First-principles data

aluminium nitride (AlN), Os$_\text{Al}$ center, total magnetization (μB): 2 for q = +3, 1 for q = +2 by HISS (remark: this method missed its lab check) → trap level E$_t$ − E$_v$ (3+/2+) 0.76 eV, trap depth E$_c$ − E$_t$ (3+/2+) 5.85 eV
Ta_W defect in freestanding single-layer 2H-WSe$_2$ at +4% biaxial strain by dielectric-dependent range-separated hybrid r2SCAN (remark: a charge is only barely stable; such values missed their lab check) → trap level E$_t$ − E$_v$ (+/0) 0.04 eV, trap depth E$_c$ − E$_t$ (+/0) 1.92 eV, (+1/0) transition level referenced to vacuum -5.81 eV
La interstitial in a-Y$_2$Si$_2$O$_7$, averaged over the lowest-energy site in each cell by r2SCAN meta-GGA (remark: not checked against measurements; a learned potential made the glass) → trap level E$_t$ − E$_v$ (3+/+) 3.29 eV
hafnium zirconate (HfZrO$_4$) (No. 2), Pd$_\text{Zr}$ center, ordered phase of the alloy by DD-RSH-CAM (remark: less sure for a partly filled d or f shell) → trap level E$_t$ − E$_v$ (0/-) 2.63 eV, trap depth E$_c$ − E$_t$ (0/-) 3.90 eV, trap level E$_t$ − E$_v$ (-/2-) 3.01 eV, trap depth E$_c$ − E$_t$ (-/2-) 3.52 eV, trap level E$_t$ − E$_v$ (2-/3-) 4.82 eV, trap depth E$_c$ − E$_t$ (2-/3-) 1.71 eV
low-density amorphous SiO$_2$ with a single Rh interstitial, averaged over the lowest-energy site in each cell by PBEsol on r2SCAN geometries (remark: not checked against measurements; the glass is a bond-switching model) → trap level E$_t$ − E$_v$ (2+/+) 0.66 eV, trap level E$_t$ − E$_v$ (+/0) 2.39 eV, trap level E$_t$ − E$_v$ (0/-) 3.90 eV
Au interstitial in hydrogenated amorphous silicon carbonitride (a-SiCN:H, 39 at.% H), averaged over the lowest-energy site in each cell by DD-PBE0 on r2SCAN geometries (remark: not checked against measurements; the glass is a bond-switching model) → trap level E$_t$ − E$_v$ (+/-) 2.61 eV
zinc-blende GaSb (F-43m), O on Sb's site, net spin 0 μB at charge +1 and 1 μB at charge 0 by HISS (remark: one charge is never the lowest (negative U); this method missed its lab check) → trap level E$_t$ − E$_v$ (+/0) 0.69 eV, trap depth E$_c$ − E$_t$ (+/0) 0.39 eV
ceria (CeO2) (Fm-3m), Sr on Ce's site by r2SCAN with HSE06 band edges (remark: r2SCAN misplaces the host's 4f levels; a charge may not be stable; the host's gap may be too narrow; the carriers probably lie mostly on the host's atoms) → trap level E$_t$ − E$_v$ (2+/0) 0.76 eV, trap depth E$_c$ − E$_t$ (2+/0) 2.87 eV, trap level E$_t$ − E$_v$ (0/2-) 0.98 eV, trap depth E$_c$ − E$_t$ (0/2-) 2.65 eV
Pb2ZrTiO6 (R3m), Se on O's site, on the 9b site with 1 Ti + 1 Zr neighbours at a mean 2.05 Å by G0W0@r2SCAN + r2SCAN relaxation energies (remark: a lower state may be missing; an unsure finite-size correction; the host's gap is unsure; not converged with the cell's size; not checked against measurements) → trap level E$_t$ − E$_v$ (6+/0) 1.31 eV
Ag interstitial in a-HfO$_2$, averaged over the lowest-energy site in each cell by r2SCAN meta-GGA (remark: not checked against measurements; a learned potential made the glass; an electronic state is unsure) → trap level E$_t$ − E$_v$ (+/-) 3.20 eV
4H-carborundum (No. 186), (Ti$_\text{Si}$ + V$_\text{Si}$) complex, on a hexagonal Si lattice site and a quasi-cubic Si lattice site, respectively, total spin moment 3 μB in the -1 charge state and 2 μB in the -2 charge state by DD-r2SCAN (remark: the same atoms are lower as another defect; the spin is unsure) → trap level E$_t$ − E$_v$ (-/2-) 2.32 eV, trap depth E$_c$ − E$_t$ (-/2-) 1.18 eV
rhombohedral diantimony tritelluride (No. 166), F$_\text{Te}$ center, Wyckoff 3a site, 6-fold coordinated by Sb, mean neighbour distance 3.16 Å by HSE06 hybrid DFT (remark: an unsure finite-size correction; spin-orbit coupling matters here, and is left out; this method missed its lab check) → trap level E$_t$ − E$_v$ (+/-) 0.28 eV